Formula  Space group  Case  Method  E(ε) − E(0) [meV/atom]  Tension-positive uniaxial stress [GPa]
monoclinic ZrO2  P21/c  +2% uniaxial strain along [001], other dimensions held  SevenNet-0 (machine-learned potential)  3.393  4.512